Simulation summary

With CCSD(T)//ωB97X-D3(BJ), we obtain for the gas-phase dissociative ionization e⁻ + Se(OH)(OtBu) → Se(OtBu)⁺ + OH + 2 e⁻ (remark: not checked against measurements) a thermochemical threshold energy at 0 K of 11.14 eV. With r2SCAN-D4//ωB97X-D3(BJ), we obtain for the gas-phase dissociative ionization e⁻ + Mn(SiH3)(CO)4 → Mn(CO)4⁺ + SiH3 + 2 e⁻ (remark: not checked against measurements; a ground state's spin is unsure) a thermochemical threshold energy at 0 K of 10.35 eV.